Calculated properties

[r²SCAN] orthorhombic Pd3Cu (Imm2, No. 44): ΔE_f = -0.03 eV per atom
[r²SCAN] triclinic LiV3O6(TeO3)2 (P-1, No. 2): ΔE_f = -2.03 eV per atom
[r²SCAN] orthorhombic Rh2GeSb (Pmc2_1, No. 26): ΔE_f = -0.56 eV per atom
[r2SCAN+rVV10] triclinic Na2CdPdCl6 (P1, No. 1): ΔE_f = -1.44 eV per atom
[r2SCAN+rVV10] rhombohedral CsHgAl2Cl8 (R-3, No. 148): ΔE_f = -1.73 eV per atom
[r2SCAN+rVV10] orthorhombic EuLu2Se4 (Pnma, No. 62): ΔE_f = -2.20 eV per atom
[r²SCAN] La4PrN5 (Immm): ΔE_f = -1.51 eV per atom
[r²SCAN] tetragonal CsRbHg2F8 (I-4, No. 82): ΔE_f = -1.92 eV per atom